Computed values

Compound & Symmetry & Theory & Formation energy from the elements [eV/atom] \\
\hline
MoFe2Pt & I-4m2 & DFT-r2SCAN & -0.05 \\
LaZn2Sn2 & I4/mmm & DFT-r2SCAN & -0.39 \\
VAsO2Cl & P21/m & r2SCAN+U & -1.52 \\
FrRaBi & Pnma & r2SCAN+rVV10 & -0.83 \\
LiCuP3O9 & P-1 & r2SCAN+U & -2.25 \\
CsLiY2O4 & Cmcm & DFT-r2SCAN & -3.03 \\
Ni3S & C2/m & DFT-r2SCAN & -0.16 \\
Ag14Mn2Te9 & P-1 & r2SCAN+rVV10 & -0.11 \\